DFT results

When an O atom (neighbours Ga at 1.85 Å (which has 3 O), Zn at 1.92 Å (5 O), In at 2.14 Å (5 O), Zn at 2.16 Å (4 O); 2.58 Å from the defect) at an O vacancy (charge +1; the missing O was bonded to 1 In, 1 Ga and 2 Zn; nearest metals Ga at 1.8 Å, Zn at 2.1 Å, Zn at 2.1 Å, In at 2.7 Å and In at 3.2 Å) in InGaZnO₄ in the amorphous state is calculated with LAK on r2SCAN geometries (remark: a learned potential made the glass; this form is never the stable one in HSE06), the N_s↑ − N_s↓ in the atom's PAW sphere is 0.005 electrons and the p spin population ρ_p inside the atom's PAW sphere is 0.047 electrons.

When the reaction HexSH → C6H13S* + H* (by S-H scission, opening one of the surface's Si-O bonds; HexSH = hexanethiol) on methylated a-SiO₂ representing SiOCH, with surface densities of 2.8 nm⁻² for Si-CH₃ and 1.4 nm⁻² for OH (1.45 nm² supercell, gas pressure 10 Pa) is calculated with transition-state theory on rev-vdW-DF2//r2SCAN+rVV10 (remark: this method missed its lab check on sticking probabilities; one patch of a glass that a learned potential made; the product can fall back, so it assumes a further step that takes 1 s; the slab may have a lower form; with estimated vibrations), the log₁₀ of the net reaction rate per surface site (s⁻¹) at 150 °C, side reactions ignored is -26.0, the log₁₀ of the net reaction rate per surface site (s⁻¹) at 250 °C, side reactions ignored is -23.9, the log₁₀ of the net reaction rate per surface site (s⁻¹) at 350 °C, side reactions ignored is -22.4 and the log₁₀ of the net reaction rate per surface site (s⁻¹) at 450 °C, side reactions ignored is -21.3.

We ran optB88-vdW//r2SCAN+rVV10 on (benzene)(1,3-cyclohexadiene)ruthenium adsorbed on a full inhibitor layer of (dimethylamino)trimethylsilane (bound by SiMe3(NMe2) → SiC5H14N* + ½ H2; 1.9 per nm²), less one molecule per cell, on bare Ru(0001) slab (surface cell area 1.57 nm²) (remark: not checked against measurements) and found that its adsorption energy of the intact molecule, negative when bound is -1.75 eV.

We ran r2SCAN+rVV10 on H2O adsorbed on a full inhibitor layer of pyrrole (bound by pyrrole + OH* → C4H4N* + H2O; 3.3 per nm²) on amorphous HfO2 with 6.7 OH per nm² (1.19 nm² cell) (remark: this method missed its lab check on layers' densities and losses; one patch of a glass that a learned potential made) and found that its adsorption energy of the intact molecule, negative when bound is -1.11 eV.

When cleavage through a sheet of interstitial H in the (111) plane of Si (Fd-3m) (15.61 H per nm² or 2 per primitive cell of the plane, neutral cell, cut between atomic planes 2.36 Å apart) is calculated with r²SCAN (remark: not checked against measurements; the guests by themselves already part the crystal), the change in relaxed work of separation per H atom (bulk-to-surface segregation energy, negative if embrittling) is -1.25 eV, the relative change in relaxed cleavage energy compared with the pristine crystal is -99.9 % and the energy per unit cross-sectional area to cleave into two relaxed surfaces is 0.004 J m⁻².

We ran rev-vdW-DF2//r2SCAN+rVV10 on tricarbonyl(cycloheptatriene)molybdenum adsorbed on a full inhibitor layer of 3-hexyne (bound by hexyne → C6H9* + ½ H2; 3.4 per nm²) on bare W(110) slab (surface cell area 1.48 nm²) (remark: not checked against measurements) and found that its adsorption energy of the intact molecule, negative when bound is -0.52 eV.

When the first transition state in the aqueous cleavage of the Si-N bond of Si(NH2)3-NHSi(NH2)3 (a cluster model of silicon nitride) by water (3 further explicit waters, in pure water, associative path; at this point: Si-O forms) is calculated with ωB97M-V/SMD//B3LYP-D4, the bond order (Wiberg) of the Si–N linkage to the departing fragment is 0.80, the IAO partial charge of the central Si is 1.73 e, the partial charge on the leaving nitrogen from intrinsic atomic orbital analysis is -1.19 e and the Si-O Wiberg bond order (forming bond) is 0.18.

When intact adsorbed BH3 on hydroxylated α-Al2O3(0001), with 15.3 bridging OH per nm² (coverage 0.73 per nm²) is calculated with r2SCAN on r2SCAN+rVV10 geometries, the ΔE_vac (adsorbate-covered minus adsorbate-free surface) is 0.63 eV.

We ran rev-vdW-DF2//r2SCAN+rVV10 on the reaction F* + H* → HF(g) (recombinative desorption) at two neighbouring atoms of a step's edge (C-F and C-H) on otherwise H-terminated 4H-SiC(0001) with bilayer steps (2.62 nm² supercell) (remark: not checked against measurements; other bonds change too; the surface rearranged as it relaxed) and found that its reaction energy including product desorption is 2.73 eV.